Task: estimate the DFT (r2SCAN) result for a neutral phosphorus vacancy (site 3 of 3) in CuGe2P3 (Cc) (36-atom supercell).
Answer: mean outward relaxation of the nearest neighbours around the defect -0.132 Å and max. displacement of host atoms 0.304 Å